Simulation summary

Q: What does DFT (PBEsol) give for the band of the N-H stretch of weakly hydrogen-bonded NH bonded to Ga and Si (one mode per cell) at the reacting site after the step N-H* + SiMe3(NMe2) → N-SiMe3* + HNMe2 on NH$_2$/H-terminated GaN(10$\bar{1}$0) (one NH$_2$ on each surface Ga, one H on each surface N) (1.0 nm² cell) (remark: another conformer than in r2SCAN+rVV10; the product may have lower forms)?
A: The average length of the stretching bonds is 1.035 Å.

Q: What does LDA on r2SCAN+rVV10 geometries give for a shorted capacitor of polar (Pca21) Hf0.5Zr0.5O2 (001) between Nb-ended NbN(111) electrodes (8 cation planes thick, ordered alloy, rock-salt NbN strained to fit the film, abrupt single-domain model, polarization counted from cubic fluorite, polarized from bottom to top, with one O moved from the film's outermost layer into the electrode at the top interface, one per 79 Å², neutral cell) (remark: the same calculation in r2SCAN+rVV10 missed its lab check; an electrode reconstructed; includes a change in the film far from the defect)?
A: The energy change on moving that oxygen atom into the electrode is 2.33 eV.

Task: estimate the DFT (r2SCAN) result for an In atom (neighbours O at 2.01, 2.15, 2.16, 2.19, 2.35 and 2.37 Å; nearest metal In at 3.01 Å) in In-Ga-Zn oxide (amorphous, 2:3:1 metal atomic ratio) (defect-free, quenched sample 6) (remark: not checked against measurements; a learned potential made the glass).
Answer: initial-state In 1s core-level shift (CLS) from the mean In binding energy in the defect-free film 0.04 eV

Q: What does DFT (r2SCAN) give for Cd diffusing by the vacancy mechanism in RuAl (ruthenium aluminide) (Pm$\bar{3}$m, #221) (on Ru's site, paired with a vacancy of Ru)?
A: The Bader charge on Cd in the most stable configuration is -0.50 e, the μ(Cd) in the lowest-energy state is 0 Bohr magnetons, the relaxation volume Ω$_{rel}$ of the lowest-energy state is 5.5 Å^3, the shortest Cd-Al distance in the lowest-energy state is 2.74 Å and the shortest Cd-Ru distance in the lowest-energy state is 2.89 Å.

Task: estimate the DFT (r2SCAN) result for a Zn atom (neighbours O at 1.83, 1.91 and 2.05 Å; nearest metal Ga at 3.13 Å; 2.4 Å from the defect) at an O vacancy (charge +2; the missing O was bonded to 2 In, 1 Ga and 1 Zn; nearest metals In at 2.3 Å, In at 2.3 Å, Ga at 2.3 Å, Zn at 2.4 Å and Ga at 3.6 Å) in In-Ga-Zn oxide (amorphous, 3:2:1 metal atomic ratio) (remark: not checked against measurements; a learned potential made the glass; includes a lasting rearrangement of the glass; without the cell's charged background, about 0.2 eV higher per unit of positive charge; with the core hole its sign may differ).
Answer: initial-state Zn 1s core-level shift (CLS) from the mean Zn binding energy in the defect-free film 1.44 eV and initial-state Zn 1s core-level binding energy shift relative to the same atom in the defect-free structure 1.17 eV

Task: estimate the optB86b-vdW on r2SCAN geometries result for Sb replacing Ru (SbRu) in Al$_3$Ru$_2$ (I4/mmm, #139) (rich limits set by the pure elements or spontaneous vacancies, ignoring other compounds) (remark: not checked against measurements).
Answer: Sb impurity formation energy in the Ru-rich limit, referenced to bulk Sb 3.15 eV and Sb impurity formation energy in the Al-rich limit, referenced to bulk Sb 1.48 eV

Task: estimate the RPBE//rev-vdW-DF2 result for the reaction Si3H8* → SiH3SiH2* + SiH3* on Si-terminated IrSi(011) (axes b < a < c) precovered with 7.6 Si per nm² (1.57 nm² cell) (remark: the reactant is unbound in this method, so this means little).
Answer: E$_a$ from the adsorbed reactant 0.71 eV

Task: estimate the ωB97X-D3(BJ) result for the reactant complex of the gas-phase abstraction Ru(Me-amd)2(CO)2 + CH3 → Ru(CH3NC(CH3)NCH2)(Me-amd)(CO)2 + CH4 (doublet; Me-amd: N,N'-dimethylacetamidinate).
Answer: C-H internuclear distance for the bond broken in going from reactants to products 1.11 Å, C-H Mayer bond order (bond broken by the reaction) 0.94, r_C–H (bond formed during the reaction) 3.21 Å and C-H Mayer bond order (bond formed by the reaction) 0.00

Q: What does PBEsol ΔSCF on r2SCAN+rVV10 geometries give for a surface Si atom (bonded to 3 Si, and to C of the adsorbate; 2.0 Å below the adsorbate-free surface's top heavy atom) beside reacted AlMe2(OiPr) (split into C4H10AlClO (with Cl from the slab, with no bond to the surface) and CH3 (on Si)) on Cl–Si(111) (one Si–Cl bond per top-layer atom) (coverage 0.87 per nm²) (remark: its lab check passed, but had no case like this; other products may be lower)?
A: The Si 2p3/2 binding energy (referenced to the vacuum level of the adsorbate-free surface, calibrated to one measured line) is 105.14 eV and the Si 2p3/2 binding energy shift relative to the substrate peak is 0.01 eV.

Q: What does DFT (r2SCAN) give for GaP (F-43m) with Zn replacing 3.12% of the Ga atoms (7.7×10²⁰ cm⁻³) (periodic array of neutral dopants, at the undoped r2SCAN lattice, no spin-orbit coupling) (remark: not checked against measurements)?
A: The number of mobile holes per impurity atom is 1.

Task: estimate the hybrid DFT (HSE06) result for a threefold-coordinated Si atom with one dangling bond and three O neighbours, near the interface between SiO$_2$ and Si$_{0.5}$Ge$_{0.5}$(001) strained to the Si lattice (3.6 Å into the amorphous SiO2 from interface 2, total charge 0, reaction: Si-H + NH3 → Si-NH2 + H2) (remark: one path at one site in one model; an end point may not be fully relaxed; not checked against measurements).
Answer: TS energy vs. isolated neutral passivated site + NH$_3$(g) 1.61 eV

Q: What does RPBE ΔSCF on r2SCAN+rVV10 geometries give for a surface Cu atom (bonded to H and 9 Cu, and to N of the adsorbate; 0.2 Å above the adsorbate-free surface's top heavy atom) beside the adsorbed product of the step NH2* → NH* + H* (earlier: NH2 is adsorbed alone) on bare Cu(111) surface (coverage 1.14 per nm²) (remark: the product may have lower forms)?
A: The Cu 2p3/2 binding energy (referenced to the Fermi level, calibrated to one measured line) is 932.67 eV and the Cu 2p3/2 binding energy shift relative to the substrate peak is -0.14 eV.